Calculated properties

zinc antimonate [C2/m, #12], constrained to the ZnV2O6 lattice by r2SCAN meta-GGA => mean nearest-neighbour distance 1.890 Å, mean distance d_avg of the 4 nearest atoms from the Sb site 1.883 Å
TePCl [P3m1], on the lattice of TeAsCl by HSE06+D3 => mean nearest-neighbour distance 2.685 Å, mean distance d_avg of the 6 nearest atoms from the P site 2.688 Å
Zr2Mo2CN3 [Imm2, #44], under uniaxial strain of +1% in the [010] direction, other dimensions fixed by r2SCAN meta-GGA => mean nearest-neighbour distance 2.198 Å, shortest C–neighbor distance in the first coordination shell 2.124 Å, maximum first-shell bond length around carbon 2.356 Å
MoPt3S8 [C2/m, #12], constrained to the MoPt3Se8 lattice by r2SCAN+rVV10 => mean nearest-neighbour distance 2.436 Å, mean distance d_avg of the 3 nearest atoms from the S site 2.445 Å
YLuCl2Br4 [C2, #5], ε_biax = +1.5% in the (001) plane, all other strains zero by HSE06+D3 => mean nearest-neighbour distance 2.692 Å, shortest Y–neighbor distance in the first coordination shell 2.649 Å, maximum first-shell bond length around yttrium 2.804 Å
CdI2-type hafnium(IV) telluride, sheared by +1.5% between the [1-100] and [11-20] axes by r2SCAN+D3(BJ) => mean nearest-neighbour distance 2.871 Å, shortest Hf–neighbor distance in the first coordination shell 2.871 Å, maximum first-shell bond length around hafnium 2.884 Å
Ti2Si [I4/mcm, #140], constrained to the V2Si lattice by r2SCAN meta-GGA => mean nearest-neighbour distance 2.417 Å, mean distance d_avg of the 5 nearest atoms from the Ti site 2.475 Å
Mg2AgF5 [Cmcm, #63], ε_biax = +2% in the (001) plane, all other strains zero by HSE06 hybrid DFT => mean nearest-neighbour distance 2.067 Å, shortest Ag–neighbor distance in the first coordination shell 2.456 Å, maximum first-shell bond length around silver 2.460 Å
C4H7BrINS2 [Cc, #9], under uniaxial strain of -4.5% in the [100] direction, other dimensions fixed by HSE06+D3 => mean nearest-neighbour distance 1.388 Å, shortest S–neighbor distance in the first coordination shell 1.691 Å, maximum first-shell bond length around sulfur 1.807 Å
Rh5Ge [C2/m, #12], ε_biax = +3% in the (001) plane, all other strains zero by r2SCAN meta-GGA => mean nearest-neighbour distance 2.704 Å, shortest Ge–neighbor distance in the first coordination shell 2.696 Å, maximum first-shell bond length around germanium 2.791 Å
nickel trialuminide [Pmmm, #47], ε_biax = +1.6% in the (001) plane, all other strains zero by r2SCAN meta-GGA => mean nearest-neighbour distance 2.628 Å, shortest Ni–neighbor distance in the first coordination shell 2.654 Å, maximum first-shell bond length around nickel 2.828 Å
Mg3MnO4 [Cmmm, #65], constrained to the Mg3CuO4 lattice by r2SCAN meta-GGA => mean nearest-neighbour distance 2.035 Å, mean distance d_avg of the 6 nearest atoms from the Mn site 2.154 Å
NbHf2Se2Te4 [P3m1, #156], constrained to the NbMo2Se2Te4 lattice by r2SCAN+rVV10 => mean nearest-neighbour distance 2.757 Å, mean distance d_avg of the 6 nearest atoms from the Hf site 2.833 Å
SnReS4 [C2/m, #12], constrained to the SnReSe4 lattice by r2SCAN+rVV10 => mean nearest-neighbour distance 2.483 Å, mean distance d_avg of the 3 nearest atoms from the S site 2.548 Å
TaW5Mo4 [P4/mmm, #123], ε_biax = +3% in the (001) plane, all other strains zero by r2SCAN meta-GGA => mean nearest-neighbour distance 2.798 Å, shortest W–neighbor distance in the first coordination shell 2.787 Å, maximum first-shell bond length around tungsten 2.844 Å
La5Ga4 [C2/m, #12], constrained to the La5Si4 lattice by r2SCAN meta-GGA => mean nearest-neighbour distance 2.868 Å, average distance from the Ga site to its first coordination shell 2.541 Å
Pb2SnZr3O9 [P4/mmm, #123], constrained to the Pb2SnTi3O9 lattice by r2SCAN meta-GGA => mean nearest-neighbour distance 2.128 Å, mean distance d_avg of the 6 nearest atoms from the Zr site 1.967 Å
SnCdSSe [Pm, #6], constrained to the SnGeSSe lattice by rev-vdW-DF2 => mean nearest-neighbour distance 2.675 Å, mean distance d_avg of the 3 nearest atoms from the Cd site 2.678 Å
Rb2Sc2Sb2S [I4/mmm, #139], constrained to the Rb2Sc2Bi2S lattice by r2SCAN meta-GGA => mean nearest-neighbour distance 2.925 Å, mean distance d_avg of the 4 nearest atoms from the Sb site 3.143 Å
Ga2GeTe4 [I-4m2, #119], constrained to the Sc2GeTe4 lattice by r2SCAN meta-GGA => mean nearest-neighbour distance 2.841 Å, mean distance d_avg of the 6 nearest atoms from the Ga site 2.912 Å
VMnIrNi [Pmmm, #47], constrained to the VMnIrRh lattice by DFT (PBEsol) (remark: doubtful) => mean nearest-neighbour distance 2.614 Å, mean distance d_avg of the 12 nearest atoms from the Ni site 2.635 Å
niobium(IV) sulfide, 2D sheet by DFT (PBEsol) => mean nearest-neighbour distance 2.461 Å, z_max − z_min of the atomic positions 3.080 Å, lattice parameter a 3.324 Å, mean distance d_avg of the 6 nearest atoms from the Nb site 2.461 Å
tin sesquiselenide [R-3m, #166], constrained to the Sn2Te3 lattice by rVV10 => mean nearest-neighbour distance 2.900 Å, average distance from the Se site to its first coordination shell 2.976 Å
Mn4GaPb3 [R3, #146], constrained to the Mn4GaGe3 lattice by r2SCAN meta-GGA => mean nearest-neighbour distance 2.471 Å, mean distance d_avg of the 13 nearest atoms from the Pb site 2.766 Å
antiperovskite Ba3SnO [Pm-3m, #221], ε_biax = +3% in the (001) plane, all other strains zero by r2SCAN meta-GGA => mean nearest-neighbour distance 3.004 Å, shortest O–neighbor distance in the first coordination shell 2.733 Å, maximum first-shell bond length around oxygen 2.815 Å
Zr2Hf2PtSe10 [P3m1, #156], under uniaxial strain of +1.5% in the [11-20] direction, other dimensions fixed by r2SCAN+rVV10 => mean nearest-neighbour distance 2.645 Å, shortest Se–neighbor distance in the first coordination shell 2.522 Å, maximum first-shell bond length around selenium 2.698 Å
HfZrTaSe6 [Cm], on the lattice of HfZrTaS6 by r2SCAN+D3(BJ) => mean nearest-neighbour distance 2.592 Å, mean distance d_avg of the 3 nearest atoms from the Se site 2.610 Å
RhCo3 [P-6m2], on the lattice of FeCo3 by DFT (PBEsol) => mean nearest-neighbour distance 2.417 Å, mean distance d_avg of the 12 nearest atoms from the Rh site 2.504 Å
ZrCoAs [P4/nmm, #129], constrained to the ZrIrAs lattice by r2SCAN meta-GGA => mean nearest-neighbour distance 2.692 Å, mean distance d_avg of the 8 nearest atoms from the Co site 2.703 Å
Al5B2P2As5 [R3m, #160], ε_biax = +3% in the (0001) plane, all other strains zero by r2SCAN meta-GGA => mean nearest-neighbour distance 2.314 Å, shortest P–neighbor distance in the first coordination shell 2.338 Å, maximum first-shell bond length around phosphorus 2.394 Å
Ga6SeTe8 [P3m1, #156], constrained to the Sb6SeTe8 lattice by r2SCAN+rVV10 => mean nearest-neighbour distance 2.826 Å, mean distance d_avg of the 6 nearest atoms from the Ga site 2.918 Å
tungsten(VI) chloride [P-31m, #162], constrained to the TcCl6 lattice by r2SCAN+rVV10 => mean nearest-neighbour distance 2.286 Å, mean distance d_avg of the 6 nearest atoms from the W site 2.286 Å